DFT results

crystal, space group, case, functional, remark, result
AlTi3N4(210) surface, Pm-3m, terminated by Ti2N2 over AlTiN2, r2SCAN, -, E_vac − E_F 2.76 eV
CsUZrTe5(001) surface, Pmma, "terminated by Te over Cs and, on the other side, terminated by U over 4 Te", r²SCAN+rVV10, -, average surface formation energy 0.62 J/m2; average isotropic surface stress (positive = tensile) -1.3 N/m
MgB9N, R-3m, Si on N's site, r²SCAN with HSE06 band edges, further charges may be stable, (+1/0) CTL above the VBM 1.05 eV; donor ionization energy (+1/0) 1.31 eV; acceptor ionization energy (0/-1) 2.13 eV; (0/-1) CTL below the CBM 0.24 eV
Rb4CdBr6(01-12) surface, R-3c, "terminated by Br over Rb, from the bulk band edges", HSE06, -, ionization potential 7.74 eV
AlAs, -, "O diffusing interstitially, zinc-blende, doubly negative", RPA+ on HSE06's orbitals, -, activation energy for 3D migration 2.48 eV
pyrope garnet Mg3Al2Si3O12, -, "V_{Mg}, growth conditions giving the lowest defect formation energy", r²SCAN with HSE06 band edges, further charges may be stable, midgap formation energy 0.37 eV
Ge7Si9, Pm, "N_{Ge}, Wyckoff 1b, (x, y, z) = (0.38, 0.5, 1.0)", r²SCAN with HSE06 band edges, -, N_unpaired (q = 0) 1; N_unpaired (q = -1) 0.00
In3GaP4, P-43m, "P on In's site, in the growth that favours it most", r²SCAN with HSE06 band edges, -, midgap formation energy 1.55 eV
CaB4S7, Pmn21, "interstitial Ca, in the growth that favours it most", r²SCAN with HSE06 band edges, -, midgap formation energy 4.91 eV
Sr3TeS2, Immm, F_{Te}, HSE06, -, (+1/0) CTL above the VBM 2.40 eV; donor ionization energy (+1/0) 0.24 eV
Hf3O3N2, Cm, "O vacancy, site 2a at 0.91 0 0.82", r²SCAN with HSE06 band edges, -, luminescence band width at 300 K for capture of an electron by the defect with charge +2 0.60 eV
β′-AgZn, Pm-3m, "(110) surface, ending in AgZn over AgZn", r2SCAN, -, E_vac − E_F 4.66 eV
LaY7O12(011) surface, C2/c, terminated by 3 O over 6 O, r2SCAN, -, specific surface energy 1.00 J/m2
CaLaAgTe3, P21/m, Zr on La's site, r²SCAN+rVV10 with HSE06 band edges, -, N_unpaired (q = +1) 0.00; N_unpaired (q = 0) 1
γ-Y2Si2O7, P21/c, self-trapped hole, r2SCAN, -, self-trapping energy 0.80 eV; level position above the VBM 2.15 eV; lattice deformation energy 1.35 eV; migration barrier 0.39 eV
Hg3CdS4, I-42m, "S_{Hg}, Wyck. 2a, frac. coords. 0 0 0", r²SCAN+rVV10 with HSE06 band edges, further charges may be stable, "0–0 transition energy for electron capture starting from charge state +2 0.58 eV; lattice reorganization energy λ (e⁻ capture, initial q = +2) 0.58 eV; average vibrational quantum for electron capture by a centre of charge +2 19 meV; classical electron capture barrier for charge state +2 0.00 eV"